Simulation summary

gallium nitride (GaN) (P6₃mc), wurtzite phase, tensile loading in the [21̄1̄0] direction under 8 GPa constant confining pressure, remaining stresses relaxed, stress and strain measured from the hydrostatically compressed state | r2SCAN | d_min(Ga–N) at peak stress (neighbor pairs of the unstrained lattice) 1.93 Å | largest separation of initially neighbouring gallium and nitrogen atoms at the highest stress reached 2.07 Å